At the EAM (force field) level, CsCl-type NiAl (ε_[111] = +1%, uniaxial) shows a lowest q = 0 optical phonon frequency ν_opt (minus sign if imaginary) of 260.4 cm⁻¹.
According to DFT-PBEsol, TaTe4 (P4/mcc, #124) ((001) plane strained biaxially by -3.6%, remaining dimensions unchanged) has a lowest q = 0 optical phonon frequency ν_opt (minus sign if imaginary) of -29.08 cm⁻¹.
At the DFT-PBE level, LaCu2 (P6/mmm, #191) (at a pressure of 1 GPa) shows a lowest q = 0 optical phonon frequency ν_opt (minus sign if imaginary) of 113.3 cm⁻¹.
According to DFT (r2SCAN), PbSnTe2 (Pmm2) has a lowest q = 0 optical phonon frequency ν_opt (minus sign if imaginary) of -38.36 cm⁻¹.
According to DFT-PBE, InGaAsSb (Pmm2, #25) (biaxially strained by +2.4% in the (001) plane) has a lowest q = 0 optical phonon frequency ν_opt (minus sign if imaginary) of 49.96 cm⁻¹.
According to DFT (LDA), K2S (Fm-3m) has a lowest q = 0 optical phonon frequency ν_opt (minus sign if imaginary) of 133.7 cm⁻¹ and a relative permittivity εr (electronic contribution, averaged over directions) of 3.242.
At the PET-OMAD-S (machine-learned potential) level, GePbCSn (P3m1) shows a lowest q = 0 optical phonon frequency ν_opt (minus sign if imaginary) of 36.24 cm⁻¹.
According to SevenNet-0 (machine-learned potential), SnPb2O6 (C2/m, #12) has a lowest q = 0 optical phonon frequency ν_opt (minus sign if imaginary) of 76.98 cm⁻¹.